Calculated properties

| compound | symmetry | system | functional | remark | highest stable charge q [e] | lowest stable charge state [e] |
|---|---|---|---|---|---|---|
| B4 ZnO | - | Arᵢ defect | DD-RSH-CAM | a lower state may be missing; the carriers may be the host's own; this method missed its lab check | 1 | 0.00 |
| monoclinic Al₇ScN₈ | #8 | Moᵢ defect, ordered phase of the alloy | r²SCAN with HSE06 band edges | a lower state may be missing; a further charge may be stable | 5 | 0.00 |
| hexagonal BN | - | Mgᵢ defect | r²SCAN+rVV10 with HSE06 band edges | a lower state may be missing; the carriers may be the host's own; a further charge may be stable | 2 | 1 |
| B-Ta₂O₅ | #15 | Mgᵢ defect | DD-RSH-CAM | a lower state may be missing; a further charge may be stable; this method missed its lab check | 2 | 0.00 |